Formula  Case  Theory  Remark  Result
the aqueous oxidation of the Ge-Si bond of GeH2(SiH3)-SiH3 (a cluster model of SiGe) by HO2⁻  no further explicit waters, etchant at 1 mol/L, multistep oxidation  DLPNO-CCSD(T)/CBS//B3LYP-D4 plus ωB97M-V/SMD solvation  this method missed its lab check; with so few waters the separated reactants lie too high, so the etchant seems too reactive  Gibbs energy of the reactant complex relative to the separated reactants (25 °C) 25.0 kJ/mol; Gibbs energy of the first transition state relative to the separated reactants (Si-O forms, 25 °C) 29.8 kJ/mol; Gibbs energy of the intermediate relative to the separated reactants (with the bond whole, 25 °C) -20.2 kJ/mol; Gibbs energy of the second transition state relative to the separated reactants (Ge-O forms, Ge-Si breaks and O-O breaks, 25 °C) 1.3 kJ/mol; Gibbs energy of the product complex relative to the separated reactants (25 °C) -432.7 kJ/mol
Si–N bond cleavage by H3PO4 at Si(NH2)2-NH in the Si(NH2)2NH(SiH2NH)2 ring (silicon nitride cluster model) in aqueous solution  1 M etchant, 3 more waters treated explicitly, associative channel  ωB97M-V/SMD//B3LYP-D4  this method missed its lab check  Gibbs energy of the reactant complex relative to the separated reactants (25 °C) -7.1 kJ/mol; Gibbs energy of the first transition state relative to the separated reactants (Si-O forms, 25 °C) 6.7 kJ/mol; Gibbs energy of the first intermediate relative to the separated reactants (adduct, 25 °C) -15.3 kJ/mol; Gibbs energy of the second intermediate relative to the separated reactants (adduct, 25 °C) -41.1 kJ/mol; Gibbs energy of the third transition state relative to the separated reactants (Si-N breaks, 25 °C) -29.7 kJ/mol; Gibbs energy of the product complex relative to the separated reactants (25 °C) -92.3 kJ/mol